{"formula": "gaseous Ru(OMe)", "case": "name: methoxoruthenium", "xc": "binary-encounter-Bethe (BEB) theory on Hartree-Fock orbitals with an ωB97M-V threshold", "remark": "not checked against measurements; Hartree-Fock's electronic state may differ from DFT's", "total electron-impact ionization cross section at 8 eV [Å²]": 0.0441, "total electron-impact ionization cross section at 10 eV [Å²]": 0.390, "total electron-impact ionization cross section at 12 eV [Å²]": 1.13, "total electron-impact ionization cross section at 15 eV [Å²]": 2.47, "total electron-impact ionization cross section at 20 eV [Å²]": 4.82, "total electron-impact ionization cross section at 30 eV [Å²]": 7.91}